compound & symmetry & system & method & magnetic moment [μ_B/atom] & expt. \\
\hline
Y$_2$Ti$_2$O$_3$S$_3$ & P-4m2 & - & DFT (LDA) & 0.00 & - \\
Fe4MnC2As & I4/mcm, no. 140 & - & DFT-PBE & 0.95 & - \\
CoAuCu & P3m1 & - & DFT-r2SCAN & 0.00 & - \\
NiCu & Pm-3m & - & DFT-PBE & 0.12 & - \\
PdTaVS$_6$ & - & isolated sheet & DFT-PBEsol & 0.22 & - \\
Cd$_3$MnS$_4$ & Amm2 & - & DFT-PBE & 0.62 & - \\
CrMnO$_4$ & Cmmm & - & DFT-PBEsol & 0.15 & Mn0.5Cr0.5O2 (alloy, orthorhombically distorted rutile, CaCl2 type, Pnnm): saturation moment per atom = 0.107 μB \\
CuVSSe & Pmm2 & - & LAK & 0.50 & - \\